- Zr4RhPd (space group P4/mmm, No. 123): DFT-r2SCAN volume-normalized absorption cross section of a small nanosphere in water (400–700 nm) 14 μm²/μm³, volume-normalized absorption cross section of a small nanosphere in water (700–1350 nm) 4.3 μm²/μm³
- Ag2CdSnSe2S2 (space group Fmm2): r2SCAN+rVV10 hole eff. mass (a direction) 0.22 m₀, mh* along c 1.1 m₀, hole effective mass along b 5.1 m₀